Compound & Space group & Method & ⟨d⟩ from the Ti site to its 6 NNs [Å] \\
\hline
TiPtS4 & P2/m, #10 & PBE+D3(BJ) & 2.428 \\
Ta2TiCN2 & Cm & DFT-PBE & 2.161 \\
Ba4TiSnO8 & C2/m, #12 & DFT (LDA) & 1.980 \\
Ta3TiC4 & C2/m & DFT-PBE & 2.210 \\
TiSSe & P21/m & PBE+D3(BJ) & 2.476 \\
TiSnS4 & P2/m, #10 & r2SCAN+rVV10 & 2.458 \\
TiMo5N6 & C2/m, #12 & DFT-PBEsol & 2.117 \\
HfTiN2 & C2/m, #12 & DFT-r2SCAN & 2.186 \\
AgCrTiS4 & P2/m & DFT-PBEsol & 2.405 \\
Hf2Ti2S7Se & Cm, #8 & DFT-r2SCAN & 2.463 \\
Mg4TiSnO8 & P2/m, #10 & DFT-PBEsol & 1.977 \\
V2TaTiC4 & C2/m & DFT-PBEsol & 2.146 \\
Ti2NbMoO8 & Pm, #6 & DFT-PBE & 1.985 \\
TiMoS4 & P2/m & PBE+D3(BJ) & 2.402 \\
TiSn3O8 & C2/m, #12 & DFT-PBEsol & 1.976 \\
Ti4AlN5 & C2/m, #12 & DFT-PBE & 2.127 \\
NiP2TiSe6 & C2, #5 & rev-vdW-DF2 & 2.600 \\
Ta2TiW2C5 & C2/m, #12 & DFT-r2SCAN & 2.185 \\
Ti3SiO8 & P2/m, #10 & DFT-PBE & 1.966 \\
TiPtS2Se2 & P2/m, #10 & PBE+D3(BJ) & 2.476 \\
Li3Ti2SbO6 & C2/m, #12 & DFT-PBE & 2.104 \\
TiPtSe4 & P21/m, #11 & rev-vdW-DF2 & 2.566 \\